| Compound | Case | Method | Remark | Result |
|---|---|---|---|---|
| amorphous HfO2 with 6.7 OH per nm² | reaction O-H* + HfCp2Cl2 → O-Hf(C5H5)2Cl* + HCl (HfCp2Cl2 = dichlorobis(cyclopentadienyl)hafnium), 1.19 nm² cell, gas at 10 Pa | transition-state theory on ωB97M-V//r2SCAN+rVV10 | r2SCAN+rVV10 missed its lab check on sticking probabilities; one patch of a glass that a learned potential made | log10 of the site-normalised net rate (s⁻¹) at 150 °C, parallel reactions not considered 2.9; log10 of the site-normalised net rate (s⁻¹) at 250 °C, parallel reactions not considered 4.0; log10 of the site-normalised net rate (s⁻¹) at 350 °C, parallel reactions not considered 3.9; log10 of the site-normalised net rate (s⁻¹) at 450 °C, parallel reactions not considered 3.6 |
| AlN(0001) fully covered by NH₂ and NH₃ in a 3:1 ratio, one per top Al site | reaction Mo(MeCp)(CO)2(NO) → Mo(MeCp)(CO)(NO)* + CO (Mo(MeCp)(CO)2(NO) = dicarbonyl(methylcyclopentadienyl)(nitrosyl)molybdenum), lateral cell area 1.00 nm², under 10 Pa of gas | transition-state theory on ωB97M-V//r2SCAN+rVV10 | r2SCAN+rVV10 missed its lab check on sticking probabilities; the polar slab has an unscreened field | log10 of the site-normalised net rate (s⁻¹) at 150 °C, parallel reactions not considered -10.5; log10 of the site-normalised net rate (s⁻¹) at 250 °C, parallel reactions not considered -8.7; log10 of the site-normalised net rate (s⁻¹) at 350 °C, parallel reactions not considered -7.5; log10 of the site-normalised net rate (s⁻¹) at 450 °C, parallel reactions not considered -6.6 |
| amorphous SiO₂ surface with an OH density of 4.1 nm⁻² | reaction O-[C4H12NSi]* + AlMe2(OiPr) → O-AlMe(OiPr)* + [C4H12NSi]Me (AlMe2(OiPr) = isopropoxodimethylaluminium) at a full inhibitor layer of bis(dimethylamino)dimethylsilane (bound by SiMe2(NMe2)2 + H* → SiC4H12N* + C2H7N; 2.1 per nm²), less one molecule per cell,, lateral cell area 1.45 nm², under 10 Pa of gas | transition-state theory on HSE06-D3(BJ)//r2SCAN+rVV10 | not checked against measurements; one patch of a glass that a learned potential made; the reference layer relaxed to a lower form; the slab has a lower form; with estimated vibrations | log10 of the site-normalised net rate (s⁻¹) at 150 °C, parallel reactions not considered -14.7; log10 of the site-normalised net rate (s⁻¹) at 250 °C, parallel reactions not considered -9.7; log10 of the site-normalised net rate (s⁻¹) at 350 °C, parallel reactions not considered -8.2 |
| amorphous Al2O3 with 7.2 OH per nm² | reaction HfCp2Cl2 → Hf(C5H5)2Cl* + Cl* (HfCp2Cl2 = dichlorobis(cyclopentadienyl)hafnium), 1.11 nm² cell, gas at 10 Pa | transition-state theory on r2SCAN+rVV10 | this method missed its lab check on sticking probabilities; one patch of a glass that a learned potential made; the product can fall back, so it assumes a further step that takes 1 s; the product isn't quite the equation's; the slab has a lower form | log10 of the site-normalised net rate (s⁻¹) at 150 °C, parallel reactions not considered 1.0; log10 of the site-normalised net rate (s⁻¹) at 250 °C, parallel reactions not considered -1.2; log10 of the site-normalised net rate (s⁻¹) at 350 °C, parallel reactions not considered -3.4; log10 of the site-normalised net rate (s⁻¹) at 450 °C, parallel reactions not considered -4.9 |
| clean Ru(0001) surface | reaction EtOH → OEt* + H* (by O-H scission; EtOH = ethanol), lateral cell area 1.01 nm², under 10 Pa of gas | transition-state theory on r2SCAN+rVV10 | this method missed its lab check on sticking probabilities; assumes that the H is carried off; with estimated vibrations | log10 of the site-normalised net rate (s⁻¹) at 150 °C, parallel reactions not considered 4.5; log10 of the site-normalised net rate (s⁻¹) at 250 °C, parallel reactions not considered 4.2; log10 of the site-normalised net rate (s⁻¹) at 350 °C, parallel reactions not considered 3.8; log10 of the site-normalised net rate (s⁻¹) at 450 °C, parallel reactions not considered 3.5 |
| clean W(110) surface | reaction C3H9Si* + H2O → C3H10Si + OH* at a full inhibitor layer of chlorotrimethylsilane (bound by SiMe3Cl → SiC3H9* + Cl*; 2.0 per nm²), lateral cell area 1.48 nm², under 10 Pa of gas | transition-state theory on r2SCAN+rVV10 | this method missed its lab check on layers' densities and losses; includes a rearrangement of the surface; the adsorbed product is no minimum; the products lie above the transition state | log10 of the site-normalised net rate (s⁻¹) at 150 °C, parallel reactions not considered -8.9; log10 of the site-normalised net rate (s⁻¹) at 250 °C, parallel reactions not considered -3.6; log10 of the site-normalised net rate (s⁻¹) at 350 °C, parallel reactions not considered -0.1; log10 of the site-normalised net rate (s⁻¹) at 450 °C, parallel reactions not considered 2.4 |
| clean TiN(100) surface | reaction Ru(chd)(CO)3 → Ru(chd)(CO)2* + CO* (Ru(chd)(CO)3 = tricarbonyl(1,3-cyclohexadiene)ruthenium) at a full inhibitor layer of bis(dimethylamino)dimethylsilane (bound by SiMe2(NMe2)2 → SiC4H12N* + C2H6N*; 1.1 per nm²), less one molecule per cell,, lateral cell area 1.78 nm², under 10 Pa of gas | transition-state theory on rev-vdW-DF2//r2SCAN+rVV10 | not checked against measurements; no saddle was found; the product can fall back, so it assumes a further step that takes 1 s; the products lie above the transition state; with estimated vibrations | log10 of the site-normalised net rate (s⁻¹) at 150 °C, parallel reactions not considered -13.5; log10 of the site-normalised net rate (s⁻¹) at 250 °C, parallel reactions not considered -13.8; log10 of the site-normalised net rate (s⁻¹) at 350 °C, parallel reactions not considered -14.1 |
| monoclinic ZrO₂(-111), hydroxylated (4.5 bridging OH per nm²) | reaction MoCl5 → MoCl4* + Cl* at a full inhibitor layer of aniline (bound by aniline + OH* → C6H6N* + H2O; 2.3 per nm²), lateral cell area 1.33 nm², under 10 Pa of gas | transition-state theory on r2SCAN+rVV10 | not checked against measurements; an unconfirmed saddle; other bonds change too; the product can fall back, so it assumes a further step that takes 1 s; with estimated vibrations | log10 of the site-normalised net rate (s⁻¹) at 250 °C, parallel reactions not considered -3.8; log10 of the site-normalised net rate (s⁻¹) at 400 °C, parallel reactions not considered -3.1; log10 of the site-normalised net rate (s⁻¹) at 550 °C, parallel reactions not considered -3.3 |